formula	symmetry	functional	result
Zn5Rh7B3	Pmma	r²SCAN	elastic constant (C11) 317 GPa; elastic constant (C12) 139 GPa; elastic constant (C13) 161 GPa; elastic constant (C22) 388 GPa; elastic constant (C23) 133 GPa; elastic constant (C33) 304 GPa
Mo2Ca3Ba3N8	P212121	r²SCAN	elastic constant (C44) 30.7 GPa; elastic constant (C55) 27.6 GPa; elastic constant (C66) 19.0 GPa
C24H22Na2O12P4	P-1	r2SCAN+rVV10	elastic constant (C24) -1.1 GPa; elastic constant (C25) -2.9 GPa; elastic constant (C26) -4.2 GPa; elastic constant (C34) -17.4 GPa; elastic constant (C35) -15.3 GPa; elastic constant (C36) 7.6 GPa
Sn3GaBa2	Cm	r²SCAN	elastic constant (C46) 2.6 GPa
In4AuPt	P4/mmm	r²SCAN	elastic constant (C11) 129 GPa; elastic constant (C12) 67.0 GPa; elastic constant (C13) 72.9 GPa; elastic constant (C33) 121 GPa; elastic constant (C44) 31.8 GPa; elastic constant (C66) 26.0 GPa
TiSc2P3	C2/m	r²SCAN	elastic constant (C44) 93.4 GPa; elastic constant (C55) 92.8 GPa; elastic constant (C66) 76.3 GPa; elastic constant (C15) -23.8 GPa; elastic constant (C25) 23.9 GPa; elastic constant (C35) -0.1 GPa
Y2BaGe3O10	P21/m	r²SCAN	elastic constant (C46) 14.6 GPa
Ti3SbS8	R-3m	r2SCAN+rVV10	elastic constant (C11) 143 GPa; elastic constant (C12) 31.9 GPa; elastic constant (C13) 10.5 GPa; elastic constant (C33) 35.0 GPa; elastic constant (C44) 5.9 GPa; elastic constant (C14) 1.5 GPa
HoLiP4O12	C2/c	r²SCAN	elastic constant (C46) 4.3 GPa
BiCrO3	C2/c	r2SCAN+U	elastic constant (C11) 253 GPa; elastic constant (C12) 68.2 GPa; elastic constant (C13) 113 GPa; elastic constant (C22) 227 GPa; elastic constant (C23) 80.7 GPa; elastic constant (C33) 273 GPa
Mg2BiO4	C2/m	r²SCAN	elastic constant (C11) 153 GPa; elastic constant (C12) 78.8 GPa; elastic constant (C13) 82.2 GPa; elastic constant (C22) 213 GPa; elastic constant (C23) 94.3 GPa; elastic constant (C33) 186 GPa
BaIn2GaGe	Imm2	r²SCAN	elastic constant (C44) 28.0 GPa; elastic constant (C55) 35.1 GPa; elastic constant (C66) 22.3 GPa
Ni3Co	Pmm2	r²SCAN	elastic constant (C11) 392 GPa; elastic constant (C12) 126 GPa; elastic constant (C13) 154 GPa; elastic constant (C22) 400 GPa; elastic constant (C23) 143 GPa; elastic constant (C33) 369 GPa
Sr2InGaSe5	Cmc21	r2SCAN+rVV10	elastic constant (C44) 21.9 GPa; elastic constant (C55) 33.2 GPa; elastic constant (C66) 26.3 GPa
MoP2O8	P21212	r2SCAN+rVV10	elastic constant (C44) 10.9 GPa; elastic constant (C55) 9.3 GPa; elastic constant (C66) 78.5 GPa
C6H11Cd2Cl5N2O3	P-1	r2SCAN+rVV10	elastic constant (C24) 5.2 GPa; elastic constant (C25) 0.5 GPa; elastic constant (C26) -0.8 GPa; elastic constant (C34) 1.3 GPa; elastic constant (C35) 1.6 GPa; elastic constant (C36) -2.4 GPa
In3Ir2Ca2	C2/m	r²SCAN	elastic constant (C44) 71.3 GPa; elastic constant (C55) 36.9 GPa; elastic constant (C66) 28.4 GPa; elastic constant (C15) 1.7 GPa; elastic constant (C25) 11.9 GPa; elastic constant (C35) 20.1 GPa
Na4MoO5	P-1	r²SCAN	elastic constant (C24) 0.4 GPa; elastic constant (C25) 1.4 GPa; elastic constant (C26) 10.3 GPa; elastic constant (C34) 6.8 GPa; elastic constant (C35) 8.5 GPa; elastic constant (C36) -6.2 GPa
C10H18Cu3N4O16P4	P-1	r2SCAN+rVV10	elastic constant (C24) -2.9 GPa; elastic constant (C25) 7.8 GPa; elastic constant (C26) 8.5 GPa; elastic constant (C34) 0.6 GPa; elastic constant (C35) 24.0 GPa; elastic constant (C36) 4.8 GPa
ordered YGe0.5Si0.5	P21/m	r²SCAN	elastic constant (C11) 191 GPa; elastic constant (C12) 28.0 GPa; elastic constant (C13) 45.9 GPa; elastic constant (C22) 173 GPa; elastic constant (C23) 61.8 GPa; elastic constant (C33) 166 GPa
IrNiFe4Si2	P-4m2	r²SCAN	elastic constant (C11) 378 GPa; elastic constant (C12) 109 GPa; elastic constant (C13) 192 GPa; elastic constant (C33) 291 GPa; elastic constant (C44) 132 GPa; elastic constant (C66) 49.3 GPa
ZnCu2La8	C2/m	r²SCAN	elastic constant (C44) 22.0 GPa; elastic constant (C55) 9.1 GPa; elastic constant (C66) 22.1 GPa; elastic constant (C15) -0.7 GPa; elastic constant (C25) -4.8 GPa; elastic constant (C35) -2.4 GPa
AlAgGeSe4	I-4	r2SCAN+rVV10	elastic constant (C16) -0.2 GPa
CuY3N	Cmcm	r²SCAN	elastic constant (C44) 22.4 GPa; elastic constant (C55) 54.6 GPa; elastic constant (C66) 31.8 GPa